Computed values

GaInN₂ (gallium indium nitride) (Cm) by DFT (PBE) => volumetric mass density 6.380 g cm⁻³, ⟨d_NN⟩ 2.024 Å, lattice parameter a 12.49 Å, b lattice parameter 3.390 Å, c 5.911 Å, lattice angle β of the conventional cell 117.8 °